Calculated properties

compound & system & functional & remark & nuclear quadrupole coupling constant C_Q of ¹⁷O [MHz] \\
\hline
a-InGaZnO$_4$ at a low density of 5.53 g/cm³ & O atom (bonded to 2 In and 1 Ga; 3.76 Å from the defect) at an O vacancy holding one H (charge -1; as H on metal; the missing O was bonded to 2 In and 1 Ga; nearest metals In at 1.9 Å, Ga at 1.9 Å, In at 2.1 Å, Zn at 3.9 Å and Zn at 3.9 Å) & LAK on r2SCAN geometries & such values missed their lab check; a learned potential made the glass; metals trap two of the electrons, and in HSE06 such forms are almost never as stable as charge +1 & 4.62 \\